{"formula": "monoclinic ZrO2", "case": "complex formed by substitutional Ca on the Zr site and a missing O atom", "xc": "r²SCAN", "pair binding energy ((Ca(Zr)–v(O))× from Ca(Zr)′′ + v(O)••, positive means attraction) [eV]": 1.45, "pair binding energy ((Ca(Zr)–v(O))′ from Ca(Zr)′′ + v(O)•, positive means attraction) [eV]": 0.88, "pair binding energy ((Ca(Zr)–v(O))′′ from Ca(Zr)′′ + v(O)×, positive means attraction) [eV]": 0.11}
{"formula": "monoclinic HfO2", "sg": "P21/c", "case": "complex formed by substitutional Mg on the Hf site and substitutional Si on the Hf site", "xc": "HSE", "remark": "the host may rearrange around Mg_Hf–Si_Hf(+1); a lower state of Mg_Hf–Si_Hf(+1) may be missing; the host may rearrange around Mg_Hf(+2)", "pair binding energy (Fermi level at the host's own trapped hole's level, positive means attraction) [eV]": 0.69}